| Crystal | Symmetry | Case | Method | Remark | Result |
|---|---|---|---|---|---|
| GaP | - | Os dopant on a Ga site, spin-polarized, total moment 1 μB at charge state 0 and 2 μB at charge state -1 | r2SCAN | the spin is unsure; from an extrapolated curve; such barriers missed their lab check, and real ones can be far lower | classical activation energy for electron capture at charge 0, from the CC diagram 0.27 eV; classical activation energy for hole capture at charge -1, from the CC diagram 2.12 eV |
| BN | F-43m | vacancy of N, net spin 1 μB at charge 0 and 0 μB at charge -1 | HISS | a lower electronic state was found; from an extrapolated curve; such barriers missed their lab check, and real ones can be far lower | classical activation energy for hole capture at charge -1, from the CC diagram 2.37 eV |
| HfZrO4 | Pc | N on O's site, on the O site with 2 Hf + 2 Zr neighbours at a mean 2.19 Å, net spin 0 μB at charge +5 and 1 μB at charge +4, in a metastable form at charge +5 | HISS | it has rearranged away from the named sites; one charge is never the lowest (negative U); an unsure charge correction; a lower structure may be missing; the host also self-traps holes; such barriers missed their lab check, and real ones can be far lower | classical activation energy for hole capture at charge +4, from the CC diagram 0.13 eV; Marcus-theory energy barrier to hole capture, initial charge +4 0.13 eV |
| GaAs | - | defect pair of an O dopant on an As site and a vacancy on the As sublattice, total magnetic moment 1 μB for q = +1 and 0 μB for q = 0, metastable configuration at q = +1 | DD-r2SCAN | one charge is never the lowest (negative U); one vibration describes it poorly; from an extrapolated curve; such barriers missed their lab check, and real ones can be far lower | classical activation energy for hole capture at charge 0, from the CC diagram 0.01 eV; Marcus-theory energy barrier to hole capture, initial charge 0 0.00 eV |
| hexagonal La2O3 | P-3m1 | C on O's site, net spin 1 μB at charge +5 and 0 μB at charge +4, in a metastable form at charge +4 | DD-r2SCAN | one charge is never the lowest (negative U); an unsure charge correction; such barriers missed their lab check, and real ones can be far lower | classical activation energy for electron capture at charge +5, from the CC diagram 0.73 eV; Marcus activation energy for electron capture by the defect in charge state +5 0.31 eV |
| α-Al2O3 | R-3c | vacancy of O next to a vacancy of O, net spin 1 μB at charge -1 and 0 μB at charge -2 | DD-r2SCAN | such barriers missed their lab check, and real ones can be far lower | classical activation energy for electron capture at charge -1, from the CC diagram 0.01 eV; Marcus activation energy for electron capture by the defect in charge state -1 0.01 eV |
| monoclinic HfO2 | - | defect pair of a Sc dopant on a Hf site and the Cu interstitial, spin-polarized, total moment 1 μB at charge state +1 and 0 μB at charge state 0 | r2SCAN | such barriers missed their lab check, and real ones can be far lower | classical activation energy for electron capture at charge +1, from the CC diagram 0.76 eV; Marcus activation energy for electron capture by the defect in charge state +1 0.22 eV |
| zinc blende BAs | - | vacancy on the As sublattice, spin-polarized, total moment 1 μB at charge state 0 and 0 μB at charge state -1 | HSE06 | the same atoms are lower as another defect; the spin is unsure; may be a broken-symmetry spin state; such barriers missed their lab check, and real ones can be far lower | classical activation energy for electron capture at charge 0, from the CC diagram 2.14 eV; Marcus activation energy for electron capture by the defect in charge state 0 1.76 eV |